Calculated properties

optB88-vdW predicts that the Ta_Y defect in YB6 (space group No. 221) (substitution level 1/4) (remark: doubtful: it includes the strain energy of another functional's geometry) has a substitution energy of 4.54 eV.

r²SCAN+rVV10 gives As substituting for Pb (5-fold site) in Cs3NaPb4 (space group P21/m) (1 in 16) (remark: doubtful) a substitution energy of 0.07 eV.

SG4 predicts that Ti substituting for Zr in ZrNi2Si2 (space group I4/mmm) (1 in 5) has a substitution energy of 1.09 eV.

HSE06 predicts that As substituting for N (site 1 of 2) in Nb3CN2 (space group P21) (1 in 8) has a substitution energy of 4.79 eV.